Computed values

r²SCAN+rVV10 with HSE06 band edges gives a Se antisite on the In site (Se_In) in In2TeSe4 (I4/m, #87) (optimal growth conditions for forming the defect) (remark: further charges may be stable) a formation energy at the VBM for charge state +1 of 0.78 eV, a formation energy at the VBM for charge state 0 of 1.49 eV and a formation energy at the VBM for charge state -1 of 2.29 eV. r²SCAN+rVV10 predicts that SrMg2Sb2 (10-11) (P-3m1, #164) (Mg-terminated, with Sb beneath) has a Mg surface-atom displacement along the outward normal, referenced to the slab center of -0.39 Å. DFT (r2SCAN) gives Mg4TiN4 (-221) (P-1, #2) (Mg4TiN4-terminated, with Mg4TiN4 beneath) a surface energy γ of 2.08 J/m². r²SCAN with HSE06 band edges predicts that Cd on Ga's site in zinc-blende GaAs (F-43m) (in the growth that favours it most) has an energy of defect formation with the Fermi level at the gap centre of 0.33 eV. DFT (r2SCAN) predicts that NbP2S8 (101) (P-4n2, #118) (terminated by 2 S, with S, S, S, P (out of PS) and S beneath, from the bulk band edges) has an ionization potential of 6.20 eV. r²SCAN+U gives NbVO4 (310) (I41md, #109) (terminated by 2 O, with 2 O, NbV and 2 O beneath, from the bulk band edges) an electron affinity (EA) of 4.97 eV. hybrid DFT (HSE06) gives a C–Cl defect pair (C_Al–Cl_O) in alpha-Al2O3 (remark: a lower state of C_Al–Cl_O(+3) may be missing; C_Al–Cl_O can rearrange into a lower defect; shallow levels aren't counted) an upper limit of the stable charge-state range of 3 e. DFT (r2SCAN) gives the neutral Ag vacancy (V_Ag) in Ag2Cr2O7 (P-1, #2) (Ag-rich chemical potentials, position 2i, (x, y, z) = (0.25, 0.65, 0.18)) a defect formation enthalpy ΔHf of 1.59 eV. r²SCAN+rVV10 predicts that the neutral Zn vacancy (V_Zn) in CdZnTe2 (P-4m2, #115) (Zn-rich) has a defect formation enthalpy ΔHf of 2.54 eV. r²SCAN with HSE06 band edges gives a Sr antisite on the Ba site (Sr_Ba) in Ba3Sr4O7 (Immm, #71) (under growth conditions most conducive to the defect, on the 2a site at (0, 0, 0)) (remark: Its formation energy is below zero at every Fermi level, so either the crystal takes up this defect in bulk, or a competing phase that would limit it isn't listed) a formation energy at the VBM for charge state 0 of -0.35 eV. hybrid DFT (HSE06) gives CaMgGe (001) (Pnma, #62) (Ca-terminated, with Ge beneath, from the bulk band edges) an electron affinity (EA) of 2.18 eV. DFT (r2SCAN) gives the (103) surface of Sr2Ca2P2O (I4/mmm) (ending in half a plane of Sr2Ca over P, from the bulk band edges) an electron affinity (EA) of 0.52 eV.